Simulation summary

## P segregated to the Σ3 (112)[1-10] coherent twin STGB in body-centred cubic W, substituting for W, 8.13 solute atoms per nm²
PBEsol + spin-orbit coupling + Landauer transport results
remark: the same calculation in r2SCAN missed its lab check on pure metals' clean boundaries; the solute changed the boundary's structure; may not be converged
segregation-induced change in GB specific resistance: 0.81 fΩ m²
areal resistance: 2.00 fΩ m²
R̄: 61.0 %
Landauer–Büttiker conductance per unit area: 0.3048 ×10¹⁵ S/m²

## tin at a Σ7 (321)[-111] symmetrical tilt grain boundary in face-centered cubic iridium, substituting for Ir, 1.21 solute atoms per nm²
PBEsol + spin-orbit coupling + Landauer transport results
remark: the same calculation in r2SCAN missed its lab check on pure metals' clean boundaries; may not be converged
segregation-induced change in GB specific resistance: 0.014 fΩ m²
areal resistance: 0.757 fΩ m²
R̄: 59.2 %
Landauer–Büttiker conductance per unit area: 0.7813 ×10¹⁵ S/m²

## Mg-for-Si substitution at the (011) twin boundary of MnP-structure NiSi, 3.01 solute atoms per nm²
PBEsol + Landauer transport results
remark: the same calculation in r2SCAN missed its lab check on pure metals' clean boundaries; the solute hardly binds there; the solute's site lies off the boundary plane; may not be converged
segregation-induced change in GB specific resistance: 0.55 fΩ m²
areal resistance: 2.33 fΩ m²
R̄: 57.0 %
Landauer–Büttiker conductance per unit area: 0.2447 ×10¹⁵ S/m²

## Ta solute at the Σ = 7 (111) twist boundary in face-centred cubic Cu, substituting for Cu, 0.86 solute atoms per nm²
r2SCAN + Landauer transport results
remark: this method missed its lab check on pure metals' clean boundaries; the solute changed the boundary's structure; may not be converged
segregation-induced change in GB specific resistance: 0.116 fΩ m²
areal resistance: 0.220 fΩ m²
R̄: 19.7 %
Landauer–Büttiker conductance per unit area: 0.8966 ×10¹⁵ S/m²

## Ta_Cu substitution at the (112)[1-10] STGB in θ-CuAl₂, 1.21 solute atoms per nm²
LAK + Landauer transport results
remark: the same calculation in r2SCAN missed its lab check on pure metals' clean boundaries; may include another fault beside the boundary; a lower structure may exist; may not be converged
segregation-induced change in GB specific resistance: 0.287 fΩ m²
areal resistance: 0.900 fΩ m²
R̄: 46.7 %
Landauer–Büttiker conductance per unit area: 0.5192 ×10¹⁵ S/m²

## Ti substituting for Ni at the Σ7 (321)[-111] symmetric tilt grain boundary in CsCl-type NiAl, 1.09 solute atoms per nm²
LAK + Landauer transport results
remark: the same calculation in r2SCAN missed its lab check on pure metals' clean boundaries; may not be converged
segregation-induced change in GB specific resistance: 0.184 fΩ m²
areal resistance: 0.975 fΩ m²
R̄: 50.4 %
Landauer–Büttiker conductance per unit area: 0.5171 ×10¹⁵ S/m²